| compound | space group | method | remark | energy of mixing from MnFeNi6 and MnFePt6 in the Fm-3m structure [meV/atom] |
|---|---|---|---|---|
| tetragonal FeMnNi2Pt4 | I4/mmm, No. 139 | PET-OMat-S (machine-learned potential) | doubtful: the cell and its end members may not have kept one structure | -40.29 |